Simulation summary

Zn₈PdV₃ (space group #123) | PBE (remark: not the ground state; doubtful) | total magnetic moment per atom: 0.03 μB/atom